{"formula": "sixth intermediate in the aqueous cleavage of the Si-N bond of Si(NHSiH3)2F-NHSiH3 (a cluster model of silicon nitride) by HF with H3O⁺", "case": "3 further explicit waters, etchant at 1 mol/L, its parts already together, associative path; at this point: adduct", "xc": "ωB97M-V/SMD//B3LYP-D4", "Si(central)–N(leaving) Wiberg index": 0.48, "intrinsic atomic orbital partial charge on the central silicon atom [e]": 1.83, "leaving-nitrogen IAO charge [e]": -0.94, "new-bond Si–O Wiberg index": 0.61}
{"formula": "the first intermediate in the aqueous cleavage of the Si-N bond of Si(NH2)3-NH2 (a cluster model of silicon nitride) by HF2⁻ with NH4⁺", "case": "3 further explicit waters, etchant at 1 mol/L, its parts already together, associative path; at this point: adduct", "xc": "ωB97M-V/SMD//B3LYP-D4", "Si(central)–N(leaving) Wiberg index": 0.74, "intrinsic atomic orbital partial charge on the central silicon atom [e]": 1.77, "leaving-nitrogen IAO charge [e]": -1.01, "new-bond Si–F Wiberg index": 0.48}
{"formula": "second transition state in the aqueous cleavage of the Si-N bond of Si(NHSiH3)(NH2)2-NH2 (a cluster model of silicon nitride) by F⁻", "case": "3 further explicit waters, etchant at 1 mol/L, associative path; at this point: H transfer", "xc": "ωB97M-V/SMD//B3LYP-D4", "Si(central)–N(leaving) Wiberg index": 0.53, "intrinsic atomic orbital partial charge on the central silicon atom [e]": 1.75, "leaving-nitrogen IAO charge [e]": -0.89}
{"formula": "TS2 for Si–N bond cleavage in Si(OH)2F–NHSiH3 (silicon nitride cluster model) by HF2⁻ in water", "case": "3 further explicit waters, etchant at 1 mol/L, associative path; at this point: 2 H transfers", "xc": "ωB97M-V/SMD//B3LYP-D4", "Si(central)–N(leaving) Wiberg index": 0.58, "intrinsic atomic orbital partial charge on the central silicon atom [e]": 1.92, "leaving-nitrogen IAO charge [e]": -1.07}
{"formula": "2nd Si-N hydrolysis intermediate (Si nitride model cluster: SiF3-NHSiH3, assisting species: H3PO4, solvent: water)", "case": "3 further explicit waters, etchant at 1 mol/L, associative path; at this point: adduct", "xc": "ωB97M-V/SMD//B3LYP-D4", "Si(central)–N(leaving) Wiberg index": 0.47, "intrinsic atomic orbital partial charge on the central silicon atom [e]": 2.02, "leaving-nitrogen IAO charge [e]": -0.95, "new-bond Si–O Wiberg index": 0.64}
{"formula": "first transition state in the aqueous cleavage of the Si-N bond of Si(NH2)3-NHSiH3 (a cluster model of silicon nitride) by two HF", "case": "3 further explicit waters, etchant at 1 mol/L, its parts already together, associative path; at this point: Si-F forms", "xc": "ωB97M-V/SMD//B3LYP-D4", "Si(central)–N(leaving) Wiberg index": 0.81, "intrinsic atomic orbital partial charge on the central silicon atom [e]": 1.76, "leaving-nitrogen IAO charge [e]": -1.18, "bond order (Wiberg) of the nascent Si–F bond": 0.12}
{"formula": "fourth transition state in the aqueous cleavage of the Si-N bond of Si(NH2)3-N(CH3)SiH3 (a cluster model of SiCN) by H3PO4", "case": "3 further explicit waters, etchant at 1 mol/L, associative path; at this point: Si-N breaks", "xc": "ωB97M-V/SMD//B3LYP-D4", "Si(central)–N(leaving) Wiberg index": 0.07, "intrinsic atomic orbital partial charge on the central silicon atom [e]": 1.81, "leaving-nitrogen IAO charge [e]": -0.85}
{"formula": "Si(NHSiH3)2F-NHSiH3 cluster model of silicon nitride at the second transition state of HF-mediated Si–N bond hydrolysis in water", "case": "3 further explicit waters, etchant at 1 mol/L, associative path; at this point: 2 H transfers", "xc": "ωB97M-V/SMD//B3LYP-D4", "Si(central)–N(leaving) Wiberg index": 0.76, "intrinsic atomic orbital partial charge on the central silicon atom [e]": 1.78, "leaving-nitrogen IAO charge [e]": -1.18}
{"formula": "third transition state in the aqueous cleavage of the Si-N bond of Si(NH2)2(OH)-N(SiH3)2 (a cluster model of silicon nitride) by HF with H3O⁺", "case": "3 further explicit waters, etchant at 1 mol/L, its parts already together, associative path; at this point: Si-O forms", "xc": "ωB97M-V/SMD//B3LYP-D4", "Si(central)–N(leaving) Wiberg index": 0.69, "intrinsic atomic orbital partial charge on the central silicon atom [e]": 1.82, "leaving-nitrogen IAO charge [e]": -1.34, "bond order (Wiberg) of the nascent Si–O bond": 0.13}
{"formula": "intermediate in the aqueous cleavage of the Si-N bond of Si(OH)3-NHSi(OH)3 (a cluster model of silicon nitride) by H3PO4", "case": "3 further explicit waters, etchant at 1 mol/L, associative path; at this point: adduct", "xc": "ωB97M-V/SMD//B3LYP-D4", "Si(central)–N(leaving) Wiberg index": 0.39, "intrinsic atomic orbital partial charge on the central silicon atom [e]": 1.87, "leaving-nitrogen IAO charge [e]": -0.96}
{"formula": "first transition state in the aqueous cleavage of the Si-N bond of Si(NH2)3-NH2 (a cluster model of silicon nitride) by water (helped by ethylenediamine)", "case": "3 further explicit waters, etchant at 1 mol/L, associative path; at this point: Si-O forms and H transfer", "xc": "ωB97M-V/SMD//B3LYP-D4", "Si(central)–N(leaving) Wiberg index": 0.71, "intrinsic atomic orbital partial charge on the central silicon atom [e]": 1.69, "leaving-nitrogen IAO charge [e]": -1.00, "bond order (Wiberg) of the nascent Si–O bond": 0.35}
{"formula": "first TS of Si-N bond scission by the NH2O⁻ ion in aqueous solution (SiF3-NHSiH3 cluster model of silicon nitride)", "case": "3 further explicit waters, etchant at 1 mol/L, associative path; at this point: Si-N forms and H transfer", "xc": "ωB97M-V/SMD//B3LYP-D4", "Si(central)–N(leaving) Wiberg index": 0.97, "intrinsic atomic orbital partial charge on the central silicon atom [e]": 1.94, "leaving-nitrogen IAO charge [e]": -1.38, "bond order (Wiberg) of the nascent Si–N bond": 0.20}
{"formula": "fourth transition state in the aqueous cleavage of the Si-N bond of Si(OH)3-N(SiH3)2 (a cluster model of silicon nitride) by two HF", "case": "3 further explicit waters, etchant at 1 mol/L, its parts already together, associative path; at this point: Si-N breaks and 2 H transfers", "xc": "ωB97M-V/SMD//B3LYP-D4", "Si(central)–N(leaving) Wiberg index": 0.20, "intrinsic atomic orbital partial charge on the central silicon atom [e]": 1.95, "leaving-nitrogen IAO charge [e]": -1.14}
{"formula": "first transition state in the aqueous cleavage of the Si-N bond of Si(OSi(OH)3)(OH)2-NHSiH3 (a cluster model of nitride with silica on it) by H3PO4", "case": "3 further explicit waters, etchant at 1 mol/L, associative path; at this point: Si-O forms", "xc": "ωB97M-V/SMD//B3LYP-D4", "Si(central)–N(leaving) Wiberg index": 0.55, "intrinsic atomic orbital partial charge on the central silicon atom [e]": 1.91, "leaving-nitrogen IAO charge [e]": -0.94, "bond order (Wiberg) of the nascent Si–O bond": 0.08}
{"formula": "first intermediate in the aqueous cleavage of the Si-N bond of Si(OH)3-NH2 (a cluster model of silicon nitride) by acid hydrolysis with H3O⁺", "case": "6 further explicit waters, etchant at 1 mol/L, associative path; at this point: adduct", "xc": "ωB97M-V/SMD//B3LYP-D4", "Si(central)–N(leaving) Wiberg index": 0.45, "intrinsic atomic orbital partial charge on the central silicon atom [e]": 1.87, "leaving-nitrogen IAO charge [e]": -0.76}
{"formula": "first transition state in the aqueous cleavage of the Si-N bond of SiF3-NHSiH3 (a cluster model of silicon nitride) by OH⁻ with N(CH3)4⁺", "case": "3 further explicit waters, etchant at 1 mol/L, its parts already together, associative path; at this point: Si-O forms and H transfer", "xc": "ωB97M-V/SMD//B3LYP-D4", "Si(central)–N(leaving) Wiberg index": 0.88, "intrinsic atomic orbital partial charge on the central silicon atom [e]": 2.04, "leaving-nitrogen IAO charge [e]": -1.23, "bond order (Wiberg) of the nascent Si–O bond": 0.07}
{"formula": "third intermediate in the aqueous cleavage of the Si-N bond of Si(NH2)2(OH)-NHSiH3 (a cluster model of silicon nitride) by water (helped by H2PO4⁻)", "case": "3 further explicit waters, etchant at 1 mol/L, associative path; at this point: adduct", "xc": "ωB97M-V/SMD//B3LYP-D4", "Si(central)–N(leaving) Wiberg index": 0.67, "intrinsic atomic orbital partial charge on the central silicon atom [e]": 1.75, "leaving-nitrogen IAO charge [e]": -1.19}
{"formula": "the first intermediate in the aqueous cleavage of the Si-N bond of Si(OH)3-NHSi(CH3)3 (a cluster model of SiCN) by F⁻", "case": "3 further explicit waters, etchant at 1 mol/L, associative path; at this point: adduct", "xc": "ωB97M-V/SMD//B3LYP-D4", "Si(central)–N(leaving) Wiberg index": 0.71, "intrinsic atomic orbital partial charge on the central silicon atom [e]": 1.86, "leaving-nitrogen IAO charge [e]": -1.16, "new-bond Si–F Wiberg index": 0.45}
{"formula": "first transition state in the aqueous cleavage of the Si-N bond of Si(NHSiH3)(NH2)2-NHSiH3 (a cluster model of silicon nitride) by acid hydrolysis with H3O⁺", "case": "3 further explicit waters, etchant at 1 mol/L, associative path; at this point: Si-O forms", "xc": "ωB97M-V/SMD//B3LYP-D4", "Si(central)–N(leaving) Wiberg index": 0.82, "intrinsic atomic orbital partial charge on the central silicon atom [e]": 1.74, "leaving-nitrogen IAO charge [e]": -1.17, "bond order (Wiberg) of the nascent Si–O bond": 0.17}
{"formula": "the third transition state in the aqueous cleavage of the Si-N bond of Si(NH2)F2-N(SiH3)2 (a cluster model of silicon nitride) by OH⁻", "case": "3 further explicit waters, etchant at 1 mol/L, associative path; at this point: Si-O forms and H transfer", "xc": "ωB97M-V/SMD//B3LYP-D4", "Si(central)–N(leaving) Wiberg index": 0.67, "intrinsic atomic orbital partial charge on the central silicon atom [e]": 1.89, "leaving-nitrogen IAO charge [e]": -1.34, "bond order (Wiberg) of the nascent Si–O bond": 0.09}
{"formula": "intermediate in the aqueous cleavage of the Si-N bond of Si(NHSiH3)3-NH2 (a cluster model of silicon nitride) by H2F3⁻", "case": "3 further explicit waters, etchant at 1 mol/L, associative path; at this point: adduct", "xc": "ωB97M-V/SMD//B3LYP-D4", "Si(central)–N(leaving) Wiberg index": 0.45, "intrinsic atomic orbital partial charge on the central silicon atom [e]": 1.74, "leaving-nitrogen IAO charge [e]": -0.77, "new-bond Si–F Wiberg index": 0.43}
{"formula": "the fourth transition state in the aqueous cleavage of the Si-N bond of Si(NHSiH3)(NH2)2-NH2 (a cluster model of silicon nitride) by acid hydrolysis with H3O⁺", "case": "3 further explicit waters, etchant at 1 mol/L, associative path; at this point: Si-N breaks", "xc": "ωB97M-V/SMD//B3LYP-D4", "Si(central)–N(leaving) Wiberg index": 0.10, "intrinsic atomic orbital partial charge on the central silicon atom [e]": 1.81, "leaving-nitrogen IAO charge [e]": -0.85}
{"formula": "first transition state in the aqueous cleavage of the Si-N bond of Si(NH2)2(OH)-NHSiH3 (a cluster model of silicon nitride) by water (helped by F⁻)", "case": "3 further explicit waters, etchant at 1 mol/L, associative path; at this point: Si-O forms", "xc": "ωB97M-V/SMD//B3LYP-D4", "Si(central)–N(leaving) Wiberg index": 0.75, "intrinsic atomic orbital partial charge on the central silicon atom [e]": 1.74, "leaving-nitrogen IAO charge [e]": -1.19, "bond order (Wiberg) of the nascent Si–O bond": 0.17}
{"formula": "third transition state in the aqueous cleavage of the Si-N bond of Si(NH2)3-NHSi(CH3)3 (a cluster model of SiCN) by HF with H3O⁺", "case": "3 further explicit waters, etchant at 1 mol/L, its parts already together, associative path; at this point: 2 H transfers", "xc": "ωB97M-V/SMD//B3LYP-D4", "Si(central)–N(leaving) Wiberg index": 0.67, "intrinsic atomic orbital partial charge on the central silicon atom [e]": 1.76, "leaving-nitrogen IAO charge [e]": -1.14}
{"formula": "the fourth transition state in the aqueous cleavage of the Si-N bond of Si(NH2)3-NHSiH3 (a cluster model of silicon nitride) by water (helped by NH4⁺)", "case": "3 further explicit waters, etchant at 1 mol/L, associative path; at this point: H transfer", "xc": "ωB97M-V/SMD//B3LYP-D4", "Si(central)–N(leaving) Wiberg index": 0.56, "intrinsic atomic orbital partial charge on the central silicon atom [e]": 1.71, "leaving-nitrogen IAO charge [e]": -1.05}
{"formula": "second transition state in the aqueous cleavage of the Si-N bond of Si(OSiH3)2(NH2)-NHSiH3 (a cluster model of silicon oxynitride) by OH⁻", "case": "3 further explicit waters, etchant at 1 mol/L, associative path; at this point: H transfer", "xc": "ωB97M-V/SMD//B3LYP-D4", "Si(central)–N(leaving) Wiberg index": 0.48, "intrinsic atomic orbital partial charge on the central silicon atom [e]": 1.77, "leaving-nitrogen IAO charge [e]": -1.05}
{"formula": "the second intermediate in the aqueous cleavage of the Si-N bond of Si(NH2)2F-NHSiH3 (a cluster model of silicon nitride) by HF", "case": "1 further explicit water, etchant at 1 mol/L, associative path; at this point: adduct", "xc": "ωB97M-V/SMD//B3LYP-D4", "Si(central)–N(leaving) Wiberg index": 0.38, "intrinsic atomic orbital partial charge on the central silicon atom [e]": 1.86, "leaving-nitrogen IAO charge [e]": -0.94}
{"formula": "first intermediate in the aqueous cleavage of the Si-N bond of Si(NHSiH3)3-NH2 (a cluster model of silicon nitride) by F⁻", "case": "3 further explicit waters, etchant at 1 mol/L, associative path; at this point: adduct", "xc": "ωB97M-V/SMD//B3LYP-D4", "Si(central)–N(leaving) Wiberg index": 0.62, "intrinsic atomic orbital partial charge on the central silicon atom [e]": 1.72, "leaving-nitrogen IAO charge [e]": -0.98, "new-bond Si–F Wiberg index": 0.35}
{"formula": "fourth transition state in the aqueous cleavage of the Si-N bond of Si(NHSiH3)F2-NHSiH3 (a cluster model of silicon nitride) by F⁻", "case": "3 further explicit waters, etchant at 1 mol/L, associative path; at this point: Si-N breaks", "xc": "ωB97M-V/SMD//B3LYP-D4", "Si(central)–N(leaving) Wiberg index": 0.15, "intrinsic atomic orbital partial charge on the central silicon atom [e]": 1.91, "leaving-nitrogen IAO charge [e]": -0.97}
{"formula": "fifth transition state in the aqueous cleavage of the Si-N bond of Si(NH2)2F-NHSiH3 (a cluster model of silicon nitride) by H3PO4", "case": "2 further explicit waters, etchant at 1 mol/L, associative path; at this point: H transfer", "xc": "ωB97M-V/SMD//B3LYP-D4", "Si(central)–N(leaving) Wiberg index": 0.57, "intrinsic atomic orbital partial charge on the central silicon atom [e]": 1.79, "leaving-nitrogen IAO charge [e]": -1.09}
{"formula": "third intermediate in the aqueous cleavage of the Si-N bond of SiF3-NH2 (a cluster model of silicon nitride) by HF", "case": "3 further explicit waters, etchant at 1 mol/L, associative path; at this point: adduct", "xc": "ωB97M-V/SMD//B3LYP-D4", "Si(central)–N(leaving) Wiberg index": 0.45, "intrinsic atomic orbital partial charge on the central silicon atom [e]": 1.99, "leaving-nitrogen IAO charge [e]": -0.77, "new-bond Si–O Wiberg index": 0.41}
{"formula": "first intermediate along the Si–N bond-breaking pathway for Si(NH2)F2-NH2 (SiN_x cluster model) + HF in water", "case": "3 further explicit waters, etchant at 1 mol/L, associative path; at this point: adduct", "xc": "ωB97M-V/SMD//B3LYP-D4", "Si(central)–N(leaving) Wiberg index": 0.89, "intrinsic atomic orbital partial charge on the central silicon atom [e]": 1.93, "leaving-nitrogen IAO charge [e]": -1.04, "new-bond Si–O Wiberg index": 0.46}